Calculated properties

YGa5Al [P4/mmm] was studied in r2SCAN, where its interband part of Im ε(ω) at a photon energy of 3 eV equals 13 and its interband part of Im ε(ω) at a photon energy of 5 eV equals 6.4.
C12H10I3N2Sb [P-1] was studied in r²SCAN+rVV10, where its mean N Bader volume equals 14.4 Å^3, its mean H Bader volume equals 6.3 Å^3, its mean C Bader volume equals 11.0 Å^3, its mean Sb Bader volume equals 22.3 Å^3 and its mean I Bader volume equals 50.1 Å^3.
Within r²SCAN+rVV10, ZnCaBaSb2 [#36] is found to have a theoretical min. direct gap (incl. SOC) of 0.50 eV.
Within r2SCAN, ScBiLaO2 [#63] is found to have a reflectivity for light of wavelength 450 nm of 27 %, a reflectivity for light of wavelength 550 nm of 19 %, a reflectivity for light of wavelength 633 nm of 24 % and a reflectivity for light of wavelength 650 nm of 28 %.
LaScRuO6 [P312] was studied in r2SCAN, where its unscreened free-electron (Drude) plasma energy equals 0.99 eV, its lowest unscreened intraband plasma energy over electric-field directions equals 0.73 eV, its lowest plasmon energy equals 0.86 eV, its photon-energy span of the clear window above the plasmon equals 0.53 eV, its solar absorptance of an opaque sample equals 75 % and its fraction of daylight transmitted by a 10-nm-thick film equals 57 %.
Within r2SCAN, Au2MgCa [#166] is found to have an interband part of Im ε(ω) at a photon energy of 3 eV of 4.3 and an interband part of Im ε(ω) at a photon energy of 5 eV of 4.6.
Within r2SCAN, Mg7In3 [C2/m] is found to have an In 5s PDOS at EF (states/eV/In atom) of 0.073 and an In 5p PDOS at EF (states/eV/In atom) of 0.55.
Within r²SCAN+U, Zn3MnO4 [Pmn21] is found to have a depth of the opposite-spin VBM below the overall VBM of 1.16 eV and an energy of the other spin channel's band edge above the conduction band minimum of 0.37 eV.